Computed values

substrate-free 1L black phosphorus (phosphorene) with one adsorbed N atom | r2SCAN+rVV10 (remark: the same atoms are lower as another defect; not checked against measurements) | binding energy of the free neutral atom to the sheet (positive if bound): 3.38 eV